Computed values

| compound | space group | theory | result |
|---|---|---|---|
| YBiO3 | R3c | r²SCAN | lattice thermal conductivity in its best direction at 300 K by the Boltzmann equation in r2SCAN 3.45 W/(m K) |
| Na2CdSiO4 | I-42m | r²SCAN | net moment 0.00 μB per atom |